At the DFT (r2SCAN) level, half-Heusler MgAuSn [F-43m] shows a formation energy of -0.47 eV per atom.
At the r²SCAN+U level, tetragonal iron orthoniobate (FeNbO4) [I4_1md] shows a formation energy of -2.44 eV per atom.
At the DFT (r2SCAN) level, monoclinic CaLa2ZrO6 [P2_1/c] shows a formation energy of -3.66 eV per atom.
According to DFT (r2SCAN), monoclinic Ag2Au3Sc5O10 [C2/m] has a formation energy of -2.46 eV per atom.
According to r²SCAN+rVV10, trigonal LiTlO2 [P-3m1] has a formation energy of -1.18 eV per atom.
At the DFT (r2SCAN) level, tetragonal Sc2Al2S2F7 [I4/mmm] shows a formation energy of -3.42 eV per atom.
According to r²SCAN+U, monoclinic WTeO6 [P2/c] has a formation energy of -1.61 eV per atom.
At the DFT (r2SCAN) level, hexagonal ScCo6Ge6 [P6/mmm] shows a formation energy of -0.21 eV per atom.
At the DFT (r2SCAN) level, monoclinic Ca5Mn2N6 [Pm] shows a formation energy of -0.87 eV per atom.
According to DFT-PBEsol, trigonal Ti9VB2Sb6 [P312] has a formation energy of -0.64 eV per atom.
At the DFT (r2SCAN) level, Sc3Re2Si3 [Cmcm] shows a formation energy of -0.66 eV per atom.
At the r²SCAN+rVV10 level, triclinic Cu2InAlSe3S [P1] shows a formation energy of -0.67 eV per atom.